Calculated properties

Calculations on CdCu$_2$SiTeSe$_3$ [Cm, No. 8] with r²SCAN yield a calculated band gap of 0.69 eV.

With r2SCAN+rVV10, we obtain for CdCO$_2$I$_2$ [P$\bar{1}$, No. 2] a bulk modulus of 14 GPa.

Calculations on AlGa$_4$Mn [I4/mcm, No. 140] with r²SCAN yield a shear modulus of 33 GPa and a Young's modulus of 85 GPa.

With HSE06, we obtain for Bi$_2$SrO$_4$ [Pnma, No. 62] a calculated least direct gap of 2.55 eV.

With r²SCAN, we obtain for an Au$_2$MoW$_2$Si$_5$(001) slab [Pmmn, No. 59] (alternative slab cut) a surface energy of 1.20 J/m2.

With r2SCAN+rVV10, we obtain for Sb2TeSe3 [P1] a volume of 31.7 Å³/atom.

With r²SCAN, we obtain for FeCa$_3$LiO$_6$ [R$\bar{3}$c, No. 167] a density of 3.76 g/cm³, an energy above competing phases of -54 meV/atom and a cohesive energy of 5.25 eV/atom.

With r²SCAN, we obtain for ZnAgYF$_6$ [P3, No. 143] a density of 5.82 g/cm³ and a cohesive energy of 4.55 eV/atom.

With r2SCAN+rVV10, we obtain for CuHgZnAlTe4 [I-4] a bulk modulus of 53 GPa.

Calculations on an interstitial H atom in Al$_8$Re$_9$Si$_{10}$ [I4mm, No. 107] with PBEsol yield a binding energy of one added H atom of -1.38 eV, a volume that one added H atom takes up of 3.5 Å³ and a change of the cell's net moment with one H atom added of 0.00 μB.

With r²SCAN, we obtain for chromium diphosphide [C2/m, No. 12] a volume of 12.5 Å³/atom.

Calculations on Be2AsBr [#122] with HSE06 yield a calculated least direct gap of 3.14 eV.